monoclinic ZrO$_2$, Al–Al defect pair ($\mathrm{Al_{Zr}}$–$\mathrm{Al_{Zr}}$), charge -1, spin 1/2, about C1 symmetry, nucleus: Zr with 7 O at 2.09 to 2.25 Å, 3.42 Å from the atom with the most spin | DFT-HSE06 (remark: this charge is never the stable one; the isotropic part lacks core polarization) | anisotropic component (A∥ − A$_{iso}$)/2 of the ⁹¹Zr hyperfine tensor -0.11 MHz
ordered Hf$_{0.5}$Zr$_{0.5}$O$_2$ (Pc), W–Al defect pair ($\mathrm{W_{Hf}}$–$\mathrm{Al_{Zr}}$), polar orthorhombic phase, Hf and Zr in alternate (001) planes, charge -3, spin 1, about C1 symmetry, nucleus: Zr with 7 O at 2.04 to 2.29 Å, 3.44 Å from the atom with the most spin | DD-PBE0 on HSE06 geometries (remark: hardly checked against measurements for such a metal; the isotropic part lacks core polarization) | anisotropic component (A∥ − A$_{iso}$)/2 of the ⁹¹Zr hyperfine tensor 0.43 MHz